First-principles data

compound, symmetry, system, method, remark, result
*HCN → *CH + *N on the Co/Si-terminated CoSi2(110) facet, -, -, r2SCAN+rVV10//rev-vdW-DF2, the same calculation in rev-vdW-DF2 missed its lab check, Ea from the adsorbed reactant 1.11 eV; ETS relative to the gas-phase reactant -0.64 eV
Cl on O's site in amorphous InGaZnO4 (cooled at 270 K/ps), -, "at an O site originally bonded to Ga at 1.87 Å, Zn at 2.03 Å, Zn at 2.05 Å, In at 2.26 Å", HISS, a learned potential made the glass; not checked against measurements; one site in one model; includes a lasting rearrangement of the glass, "incorporation energy of ½Cl2 into the O vacancy (initial charge 0, final charge +1, Fermi energy at the CBM, negative if exothermic) -1.55 eV; incorporation energy of ½Cl2 into the O vacancy (initial charge +2, final charge +1, Fermi energy at the CBM, negative if exothermic) -1.81 eV"
cubic Laves phase Be2Cu, -, -, r²SCAN, not checked against measurements, electron-phonon coupling constant λ 0.171; transport EPC constant λtr 0.186; logarithmic average phonon frequency ω_log 38.7 meV
sinoite (disilicon dinitride oxide), -, Zr at the Si position (Zr_Si), DD-RSH-CAM, a charge may not be stable, "ZPL (h⁺ capture at q = -1) 6.63 eV; Franck–Condon shift for hole capture at charge -1 1.10 eV; ⟨ħω⟩ (h⁺ capture, initial q = -1) 89 meV; lower bound to the Huang-Rhys S factor for hole capture at a centre in charge state -1 12.4; classical hole capture barrier (q = -1) 6.94 eV; PL peak position for radiative hole capture by the -1 charge state 5.53 eV"
amorphous W64B20N16 with one W atom replaced by Cu, -, arithmetic mean over sites, PBEsol on r2SCAN geometries, not checked against measurements; a learned potential made the glass; only 2 sites gave a value; sites were chosen for an easy hop of the host's atom, energy gained on bringing a W vacancy from far away to a neighbouring site 0.07 eV; ΔE‡ for the hop into a neighboring W vacancy 0.32 eV; activation energy of the vacancy hop relative to that of W itself (difference in barriers minus vacancy binding) -0.35 eV
"Mo(110)-(2×1)-O (0.5 ML, threefold hollow sites) after adsorption of 7.2 Cl atoms/nm²", -, "reaction Cl(g) → Cl(surface), lateral cell area of 1.12 nm²", RPBE//r2SCAN+rVV10, "r2SCAN+rVV10 missed its lab check; a rebuilt layer, which a real surface needn't reach", mean energy change of the reaction on going from zero to this coverage -2.56 eV
gas-phase reaction GaF3 + HCl → GaClF2 + HF, -, -, ωB97X-D3(BJ), -, ΔS_rxn at 298 K and 1 bar 6.9 J/(mol K); ΔZPVE from reactants to products 4.5 kJ/mol
amorphous In-Ga-Zn-O (In:Ga:Zn = 1:3:6), -, "Zn atom (neighbours O at 1.90, 1.95, 2.05 and 2.07 Å; nearest metal Zn at 2.83 Å; 4.55 Å from the defect) at an O vacancy (charge +1; the missing O was bonded to 1 In, 2 Ga and 1 Zn; nearest metals Ga at 1.7 Å, Zn at 2.2 Å, In at 2.6 Å, Ga at 2.8 Å and Ga at 3.1 Å)", r²SCAN, not checked against measurements; a learned potential made the glass; the isotropic part lacks core polarization; this form is never the stable one in HSE06, A_iso(⁶⁷Zn) 18.7 MHz; smallest-magnitude ⁶⁷Zn A-tensor principal component 17.9 MHz; principal ⁶⁷Zn HFCC (middle in magnitude) 18.2 MHz; principal ⁶⁷Zn HFCC (largest in magnitude) 19.8 MHz
interstitial H near the interface of SiO2 on Si0.75Ge0.25(110) strained to Si, -, "0.1 Å into Si0.75Ge0.25 from interface 2, Si coordination 2 (charge +1) and 1 (charge -1)", TASK, one site in one model; its depth differs with its charge; the same calculation in HSE06 missed its lab check, "ε(+1/-1) − E_VBM, Si0.75Ge0.25 0.28 eV"
amorphous In-Ga-Zn-O (In:Ga:Zn = 3:1:2), -, "In atom (bonded to 5 O; to 6 O without the defect; 2.40 Å from the defect) at an O vacancy (charge +2; the missing O was bonded to 2 In and 1 Ga; nearest metals In at 2.3 Å, In at 2.4 Å, Ga at 2.6 Å, Zn at 3.4 Å and Ga at 3.5 Å)", r²SCAN, "not checked against measurements; a learned potential made the glass; without the cell's charged background, about 0.2 eV higher per unit of positive charge; with the core hole its sign may differ", initial-state In 1s core-level binding energy shift relative to the In average in the defect-free film -0.30 eV; initial-state In 1s core-level binding energy shift relative to the same atom in the defect-free structure 0.12 eV
a-SiOCN containing 11 at.% H (Si40O40N18C10H14 cell), -, "reaction Si-N + HCl → Si-Cl + H-N of one molecule with one Si-N bond, at one 1.72 Å bond picked for a low transition state, with the attacked Si bonded to 1 O and 3 N, and the leaving N to 1 H and 2 Si at angles of 116° and 116° to the bond, with the molecule beside it, before it reacts", r2SCAN+rVV10, the glass is a bond-switching model, Si–N distance for the scissile bond (attacked to departing atom) 1.72 Å; r(Si_attacked–Cl_molecule) 3.65 Å; internuclear distance r from the transferred H to the Cl of the attacking molecule 1.30 Å; distance of the transferred hydrogen atom from the leaving nitrogen atom 4.66 Å
hydroxylated α-Al2O3(0001) (15.3 bridging OH/nm²), -, "band of the antisymmetric deformation of CH3 bonded to N (mixed with the antisymmetric deformation of CH3 bonded to Si; 4 modes per cell) at the reacting site after the step O-H* + SiMe2(NMe2)2 → O-SiMe2(NMe2)* + HNMe2, lateral cell size 1.4 nm²", r2SCAN+rVV10, such values missed their lab check in r2SCAN+rVV10; the product may have lower forms, harmonic freq. (intensity-weighted avg.) 1492 cm^-1; harmonic wavenumber with deuterium substituted for hydrogen 1073 cm^-1
gaseous CBr, -, name: bromomethylidyne radical, ωB97M-V without VV10//ωB97X-D3(BJ), not checked against measurements, static isotropic electronic polarizability α_iso 5.06 Å3
Al (aluminum), "Fm-3m, cubic", "substitutional Si on the Al site at the 1/2⟨110⟩ 60° dislocation, slip vector 1/2⟨110⟩ on (111), line sense along ⟨110⟩, one defect per 8.5 Å of dislocation length", RPBE on PBEsol geometries, the same calculation in r2SCAN missed its lab check, binding energy to the dislocation (positive = attractive) 0.14 eV
bare Co(0001), -, "ordered monolayer of the alcohol C8H18O (R-OH → RO* + ½ H2, R = octyl), 4.76 molecules per nm², 1 per cell", optB88-vdW on rev-vdW-DF2 geometries, not checked against measurements, energy change per molecule on reaction of the gas with the uncoated surface (negative if energy is released) -1.66 eV
amorphous BN with sp² bonding, -, "one Kr atom, in a ring of 6 B and 6 N atoms at the bottleneck of a single cell, with a closest contact of 2.45 Å (Kr–B), centered 1.77 Å from the nearest atom in the unperturbed amorphous structure", rev-vdW-DF2 on r2SCAN+rVV10 geometries, not checked against measurements; the glass is a bond-switching model, "percolation barrier for permeation through the glass, measured from the free gas 5.69 eV; diffusion barrier (highest point on the lowest-barrier path through the glass, relative to the lowest-energy site) 6.09 eV"
Ti3AlC(001)/a-HfO2/Ti3AlC(001) MIM structure, -, "Al atom (bonded to 7 Ti at 2.64 to 2.84 Å, 1 Al at 2.83 Å and 1 Hf at 3.12 Å; bonded to the added Al; in the electrode's outer plane) at Al on Ti's site (in the electrode's outer plane) in a stack", r2SCAN ΔSCF, atoms' shifts narrowly missed their lab check; one small model of the interface; the stack's own moments are left out, "Al 2p binding energy relative to the Fermi level, calibrated to one measured line 71.69 eV"
the reaction MoO(OH)* → MoO* + OH* on Si-terminated Mo5Si3(110), -, -, rev-vdW-DF2, "this method missed its lab check; only an estimate, as no saddle converged", Ea from the adsorbed reactant 0.46 eV
a free-standing (110) film of 8 cation layers cut from anatase (I41/amd) TiO2, -, bare, r2SCAN+rVV10, not checked against measurements, "effective coordination number in cation layer 1 from the surface, averaged over both faces 4.0; effective coordination number in cation layer 2 from the surface, averaged over both faces 5.4; effective coordination number in cation layer 3 from the surface, averaged over both faces 5.8; effective coordination number in cation layer 4 from the surface, averaged over both faces 5.8"
reaction H2* + F* → HF* + H* on Al/Rh-terminated RhAl(110), -, -, harmonic transition-state theory on r2SCAN+rVV10//rev-vdW-DF2, the same calculation in rev-vdW-DF2 missed its lab check on barriers, "log10 of the forward rate constant in s⁻¹ at 200 °C, per site at unit coverages 4.5; log10 of the forward rate constant in s⁻¹ at 300 °C, per site at unit coverages 6.0; log10 of the forward rate constant in s⁻¹ at 400 °C, per site at unit coverages 7.0; base-10 logarithm of the per-site reverse rate constant in s⁻¹ at 300 °C and unit coverages 12.0"
Zr(C2H3O2)(OH)(H2O)6²⁺ (aq), -, "dodecahedral, singlet, ligand bound by 1 carboxyl O; ligand, in any protonation state: acetate", ωB97M-V/SMD//B3LYP-D4 with 12 explicit outer waters, -, total IAO charge of the explicit outer hydration shell 0.58 e
bare Ru(0001) surface, -, "reaction [C6H13S]* + Ru(tmm)(CO)3 → [C6H13S]Ru(tmm)(CO)2* + CO (Ru(tmm)(CO)3 = tricarbonyl(trimethylenemethane)ruthenium) at a full inhibitor layer of hexanethiol (bound by HexSH → C6H13S* + ½ H2; 5.7 per nm²), less one molecule per cell,, 1.57 nm² periodic slab, gas held at 10 Pa", transition-state theory on optB88-vdW//r2SCAN+rVV10, "not checked against measurements; from a constrained structure, not a true saddle; with estimated vibrations", "log10 of the first-order rate constant for reaction of the adsorbed species, in s⁻¹, at 250 °C -14.2"
Rh (rhodium), "Fm-3m, cubic", "brittle cleavage along a (111) sheet of Ge solutes occupying Rh lattice sites, Γ_Ge = 4.0 nm⁻² (1 per 4 primitive 2D cells), cell charge q = 0, cleaved between atomic planes spaced by 2.19 Å", RPBE on rescaled r2SCAN geometries, not checked against measurements, relaxed W_sep (total for the two surfaces) 3.19 J m-2
non-crystalline In2O3, -, "In atom (bonded to 6 O; 3.99 Å from the defect) at interstitial H (charge -1; as a hydroxyl; nearest metals In at 2.6 Å, In at 2.7 Å, In at 2.8 Å, In at 2.9 Å and In at 3.0 Å)", r²SCAN, "not checked against measurements; a learned potential made the glass; metals trap two of the electrons, and in HSE06 such forms are almost never as stable as charge +1; includes a lasting rearrangement of the glass; without the cell's charged background, about 0.2 eV higher per unit of positive charge; with the core hole its sign may differ", initial-state In 1s core-level binding energy shift relative to the In average in the defect-free film -0.16 eV; initial-state In 1s core-level binding energy shift relative to the same atom in the defect-free structure -0.44 eV